Calculated properties

- Pt$_{6}$SnPb$_{5}$ in R32: HSE06 hybrid DFT formation energy from the elements -0.43 eV per atom
- Li$_{2}$TlAsS$_{4}$ in I$\bar{4}$2m: DFT (PBEsol) formation energy from the elements -0.65 eV per atom
- Ti$_{2}$AlN in R3m: RPA@r²SCAN formation energy from the elements -1.16 eV per atom
- ordered ZnSe$_{0.5}$Te$_{0.5}$ in I$\bar{4}$2d: DFT-LDA formation energy from the elements -0.54 eV per atom